Computed values

harmonic transition-state theory on optB88-vdW//rev-vdW-DF2 predicts that the reaction Ru(dmpd)2* → Ru(CH3C(CH)CHC(CH2)CH3)(dmpd)* + H* on Ru(0001) precovered with 1.3 dmpd per nm² (1.59 nm² cell, dmpd: 2,4-dimethylpentadienyl) (remark: the same calculation in rev-vdW-DF2 missed its lab check on clean surfaces' barriers; any barrier to entering the layer is left out; may be too fast, as any rise to the separated fragments isn't counted) has a log10 of the reactive sticking probability at 300 °C, assuming no blocking by the layer of 0.0.
r²SCAN+rVV10 with HSE06 band edges gives Gd on Mo's site in 2H-MoSe2 [P63/mmc] (with the pure elements as reservoirs) (remark: the guest's 4f shell is frozen; not checked against measurements) a midgap formation energy of -0.03 eV and an energetically most favorable charge state, Fermi level halfway between VBM and CBM of -1 e.